DFT results

BEEF-vdW on rev-vdW-DF2 geometries gives an ordered monolayer of the carboxylic acid C12H25NO2 (R-COOH → RCOO* + H*, R = 11-aminoundecyl, H* on a surface anion) on bare m-WO3(001) surface (molecules packed at 3.69 per nm², 2 to a cell) (remark: this kind of calculation missed its lab check; such changes were mostly too negative; protons moved, so the layer isn't quite the equation's product) a coating-induced vacuum level shift without band bending of -1.81 eV. optB88-vdW on rev-vdW-DF2 geometries gives an ordered monolayer of the thiol C11H24OS (R-SH → RS* + ½ H2, R = 11-hydroxyundecyl) on clean Ni(111) single-crystal surface (molecules packed at 4.81 per nm², 1 to a cell) (remark: this kind of calculation missed its lab check; such changes were mostly too negative; noisy by about 0.05 eV) a work function difference (coated minus uncoated) of -2.59 eV. rev-vdW-DF2 predicts that an ordered monolayer of the carboxylic acid C13H26O2 (R-COOH → RCOO* + H*, R = dodecyl, H* on a surface anion) on unmodified AlN (10-10) surface (molecules packed at 2.59 per nm², 2 to a cell) (remark: this kind of calculation missed its lab check; such changes were mostly too negative) has a coating-induced vacuum level shift without band bending of -1.48 eV. rev-vdW-DF2 gives an ordered monolayer of the phosphonic acid C12H24F3O3P (R-PO(OH)2 → RPO3H* + ½ H2, R = 12,12,12-trifluorododecyl) on bare Al(111) (4.84 molecules per nm², 1 per cell) (remark: this kind of calculation missed its lab check; such changes were mostly too negative; a thicker slab binds a little more weakly) a work function difference (coated minus uncoated) of -0.46 eV. BEEF-vdW on rev-vdW-DF2 geometries predicts that an ordered monolayer of the aminosilane C16H37NSi (O-H* + R-SiMe2(NMe2) → O-SiMe2R* + HNMe2, R = dodecyl) on hydroxylated wurtzite ZnO(0001), with 5.6 bridging OH per nm² (molecules packed at 2.77 per nm², 1 to a cell) (remark: this kind of calculation missed its lab check; the polar slab has an unscreened field; such changes were mostly too negative) has a coating-induced vacuum level shift without band bending of 0.80 eV. r²SCAN+rVV10 on rev-vdW-DF2 geometries predicts that an ordered monolayer of the alcohol C8H18O (R-OH → RO* + ½ H2, R = octyl) on bare Au(111) (5.49 molecules per nm², 2 per cell) (remark: this kind of calculation missed its lab check; such changes were mostly too negative; without the herringbone reconstruction) has a work function difference (coated minus uncoated) of -0.58 eV. r²SCAN+rVV10 on rev-vdW-DF2 geometries gives an ordered monolayer of the carboxylic acid C12H22O2 (R-COOH → RCOO* + ½ H2, R = undec-10-enyl) on unmodified RuAl (110) surface (molecules packed at 5.32 per nm², 2 to a cell) (remark: this kind of calculation missed its lab check; r2SCAN+rVV10's magnetism here may be an artefact; such changes were mostly too negative) a work function difference (coated minus uncoated) of -1.23 eV.